Calculated properties

We ran r2SCAN on YBiO2Se (I4mm) and found that its crystallographic density D<sub>x</sub> is 7.54 g/cc, its energy relative to competing phases is 82 meV atom⁻¹ and its E<sub>coh</sub> is 5.15 eV/atom.
We ran r2SCAN on BeGa<sub>2</sub>O<sub>4</sub> (P2<sub>1</sub>/m) and found that its electron effective mass for density of states calculations is 0.37 m_e, its minimum directional electron effective mass is 0.36 m_e, its electron effective mass in the heaviest direction is 0.41 m_e, its vertical energy gap from the conduction band edge to the next band up is 2.17 eV, its hole DOS mass is 6.76 m_e and its smallest principal effective mass of holes is 2.23 m_e.
We ran PBEsol on NiRhH<sub>2</sub> (R-3m) and found that its crystallographic density D<sub>x</sub> is 9.55 g/cc and its DOS at E<sub>F</sub> is 0.61 per eV per atom.
When ScC<sub>2</sub>N<sub>3</sub>Te (Pmma) is calculated with r2SCAN+rVV10 (remark: without LO-TO splitting), the maximum zone-center phonon frequency (no LO-TO splitting) is 2323 cm^-1.
We ran r2SCAN+rVV10 on Rb<sub>2</sub>TiBr<sub>6</sub> (Fm-3m) and found that its crystallographic density D<sub>x</sub> is 4.13 g/cc, its energy relative to competing phases is -68 meV atom⁻¹ and its E<sub>coh</sub> is 3.43 eV/atom.
When Li3AlICl5 (R3) is calculated with r2SCAN+rVV10, the E<sub>form</sub> is -1.8 eV/atom.
We ran r2SCAN on AgZnVO<sub>4</sub> (I-4) and found that its E<sub>form</sub> is -1.8 eV/atom.
When AcPO4 (I41/a) is calculated with HSE06, the computed band gap is 7.4 eV.
When Na<sub>4</sub>CuAuAs<sub>2</sub> (Pmma) is calculated with r2SCAN+rVV10, the m<sub>h</sub>* along the heaviest direction is 33.24 m_e, the VB1–VB2 splitting at the VBM is 0.69 eV, the smallest splitting between the lowest and next conduction bands near the conduction band minimum is 0.21 eV, the minimum energy spacing between the highest and second-highest valence bands near the band edge is 0.61 eV, the average effective mass of the heavier carrier is 0.18 m_e and the e–h directional contrast is 1.3.
When SrAg<sub>2</sub>Si<sub>2</sub> (I4/mmm) is calculated with anisotropic Eliashberg theory in PBEsol, the superconducting critical temperature T<sub>c</sub> (anisotropic Migdal–Eliashberg) is 0.0 K.
We ran r2SCAN+rVV10 on BaCaNH (P6<sub>3</sub>mc) and found that its total magnetic moment per atom is 0.0 μB per atom.
We ran Boltzmann equation in PET-MAD, on a structure that the potential relaxed and DFT didn't on K2PtSe2 (Immm) (temperature: 300) and found that its average lattice thermal conductivity at 300 K from the Boltzmann transport equation with a machine-learned potential is 2.99 W/m-K, its κ<sub>L</sub> along the highest-κ<sub>L</sub> direction (BTE, MLIP, 300 K) is 6.25 W/m-K, its lattice thermal conductivity along the least conductive direction at 300 K (BTE, machine-learned potential) is 1.25 W/m-K, its ratio of maximum to minimum directional lattice thermal conductivity at 300 K from the Boltzmann transport equation with a machine learning interatomic potential is 5.01, its MLIP-BTE average κ<sub>lat</sub> at 300 K with no isotope scattering is 3.02 W/m-K and its average fractional linewidth Γ/ω at T = 300 K from the phonon BTE with an ML potential is 2.5 %.
We ran r2SCAN with spin-orbit coupling on Pb<sub>3</sub>Hf<sub>2</sub>O<sub>7</sub> (Fmm2) and found that its fraction of the CBM spin texture along a single axis (r2SCAN) is 97 %, its r²SCAN spin-splitting energy ΔE at the CBM is 133 meV, its r2SCAN share of the spin texture along one axis near the VBM is 85 %, its spin splitting at the top of the valence band with the r2SCAN meta-GGA is 21 meV and its Rashba parameter at the conduction band minimum (r2SCAN) is 0.77 eV Å.
We ran Boltzmann equation in PET-MAD, on a structure that the potential relaxed and DFT didn't on NaScGeO<sub>4</sub> (Pnma) (temperature: 300) and found that its ratio of coherences' conductivity κ<sub>C</sub> to total lattice thermal conductivity at 300 K (Boltzmann equation, machine-learned force field) is 7 %, its four-phonon scattering fraction for heat-carrying phonons at 300 K (BTE, MLIP) is 5 % and its phonon mean free path at which the normalized cumulative κ<sub>L</sub> reaches 0.5 (BTE with an MLFF, T = 300 K) is 17.3 nm.
When NaTaWB<sub>6</sub> (R3m) is calculated with PBEsol, the resistivity ρ at 300 K is 15 μΩ-cm.
We ran rev-vdW-DF2 on AgInP<sub>2</sub>Se<sub>6</sub> (R3) and found that its crystallographic density D<sub>x</sub> is 5.15 g/cc and its energy relative to competing phases is -41 meV atom⁻¹.